Calculated properties

Compound	Theory	Result
O/Pt(1 ML)/Pd/Pt(111) system subjected to +3% strain	the mean of r2SCAN and BEEF-vdW	oxygen adsorption energy for the coverage step from 1/2 to 1 ML 0.18 eV; layer inversion energy for the two outermost layers under adsorbed oxygen -0.018 eV atom⁻¹
O/Re(1 ML)/Os/Re(0001) system subjected to +2% strain	the mean of r2SCAN and BEEF-vdW	oxygen adsorption energy for the coverage step from 1/2 to 1 ML -3.26 eV; layer inversion energy for the two outermost layers under adsorbed oxygen 0.34 eV atom⁻¹
O* on +4%-strained Ru/Ru/Pd(111)	the mean of r2SCAN and BEEF-vdW	oxygen adsorption energy for the coverage step from 1/2 to 1 ML -2.03 eV; layer inversion energy for the two outermost layers under adsorbed oxygen 0.00 eV atom⁻¹
atomic oxygen on the Co monolayer supported on Ir(111) at a strain of -4.8%	BEEF-vdW (Quantum ESPRESSO, free layers: 2, k points: 12, layers: 4)	oxygen adsorption energy for the coverage step from 1/2 to 1 ML -1.71 eV
oxygen on Hf(0001) at -2% strain	RPA (VASP, free layers: 2, layers: 4)	oxygen adsorption energy for the coverage step from 1/2 to 1 ML -5.03 eV
oxygen on Cu(111)	HSE06 (VASP, free layers: 2, k points: 12, layers: 4)	oxygen adsorption energy for the coverage step from 1/2 to 1 ML 1.70 eV
atomic oxygen on the Al monolayer supported on Mo(110) at a strain of -2.8%	HSE06 (VASP, free layers: 2, k points: 12, layers: 4)	oxygen adsorption energy for the coverage step from 1/2 to 1 ML -4.74 eV
O/Pt(1 ML)/Ir/Pt(111) system subjected to +2% strain	the mean of r2SCAN and BEEF-vdW	oxygen adsorption energy for the coverage step from 1/2 to 1 ML 0.1 eV; layer inversion energy for the two outermost layers under adsorbed oxygen -0.15 eV atom⁻¹
O/Os(1 ML)/Ir/Os(0001) system subjected to +2% strain	r2SCAN (our DFT code, free layers: 3, k points: 12, layers: 6)	oxygen adsorption energy for the coverage step from 1/2 to 1 ML -2.01 eV
oxygen on a monolayer of Os on Ru on Os(0001)	RPA (GPAW)	oxygen adsorption energy for the coverage step from 1/2 to 1 ML -1.63 eV
oxygen chemisorbed on a one-atom-thick iridium overlayer on the (0001) face of ruthenium	r2SCAN (our DFT code, free layers: 2, k points: 12, layers: 4)	oxygen adsorption energy for the coverage step from 1/2 to 1 ML -0.02 eV
oxygen on Mo(110) at -2% strain	RPA (GPAW, k points: 12)	oxygen adsorption energy for the coverage step from 1/2 to 1 ML -3.46 eV